Computed values

When the (100) surface of Zn2CdTe3 (space group Cmc21) (13.1 Å film) is calculated with bond-order (force field), the surface energy per unit area is 0.71 J/m2.